Simulation summary

rhombohedral Rb3Ba7Ni5Ir5O30 (R3m) by DFT-r2SCAN => average volume per atom 13.7 Å^3/atom
triclinic Ag2IrWO6 (P-1) by DFT-r2SCAN => average volume per atom 14.3 Å^3/atom
orthorhombic MoFe3Al6Si2 (C222) by DFT-r2SCAN => average volume per atom 13.0 Å^3/atom
monoclinic Mn2NiCu2Al (C2/m) by DFT-r2SCAN => average volume per atom 13.0 Å^3/atom
hexagonal ThNi2Ir3 (P6/mmm) by DFT-r2SCAN => average volume per atom 16.0 Å^3/atom
orthorhombic TbFe4Si2 (Pnnm), NM calculation by DFT-r2SCAN => average volume per atom 13.0 Å^3/atom
orthorhombic Y2TiO3(O2)2 (Cmc21) by r2SCAN+rVV10 => average volume per atom 12.2 Å^3/atom
rhombohedral Zn7FeScO10 (R3m) by r2SCAN+U => average volume per atom 11.7 Å^3/atom
monoclinic SrBiNbO5 (P21/c) by DFT-r2SCAN => average volume per atom 17.3 Å^3/atom
monoclinic TiGeMoO6 (Pc) by DFT-HSE06 => average volume per atom 10.2 Å^3/atom
GeIr2O7 (Pnma) by r2SCAN+rVV10 => average volume per atom 11.0 Å^3/atom
monoclinic AgNOF4 (P21/c) by DFT-r2SCAN => average volume per atom 14.2 Å^3/atom
monoclinic AuTaWTe5 (P21/m) by r2SCAN+rVV10 => average volume per atom 28.3 Å^3/atom
monoclinic Gd2CrTiO6 (P21/c) by r2SCAN+U => average volume per atom 11.6 Å^3/atom
tetragonal Cs2SbH (P4/nmm) by r2SCAN+rVV10 => average volume per atom 46.6 Å^3/atom
orthorhombic Zn4HfN4 (Pnnm) by DFT-r2SCAN => average volume per atom 11.7 Å^3/atom
monoclinic Lu5B9O21 (P2/c) by DFT-r2SCAN => average volume per atom 9.1 Å^3/atom
monoclinic LiAlH4 (P21/c) by r2SCANh => average volume per atom 8.4 Å^3/atom
orthorhombic Na2SrSn (Pmmn) by DFT-r2SCAN => average volume per atom 33.1 Å^3/atom
monoclinic CoRuO2(BO3) (Cc) by r2SCAN+U => average volume per atom 10.0 Å^3/atom
monoclinic ordered Ga1.5Al0.5O3 (P2/m) by DFT-r2SCAN => average volume per atom 10.2 Å^3/atom
hexagonal Mg3ScAlN4 (P63mc) by DFT-r2SCAN => average volume per atom 11.4 Å^3/atom
triclinic TiWSn2 (P-1) by DFT-r2SCAN => average volume per atom 20.4 Å^3/atom
triclinic ScSiBi4 (P-1) by r2SCAN+rVV10 => average volume per atom 29.8 Å^3/atom